First-principles data

According to optB88-vdW, CdIn2SnO6 in P-6m2 (with the lattice vectors of CdIn2GeO6) has an electronic density of states near the Fermi level (within about 0.2 eV) of 0.103 states/eV per atom.
At the LAK level, TiTaO4 in Cmmm (P = 10 GPa) shows a net magnetization of 0.13 μB/atom.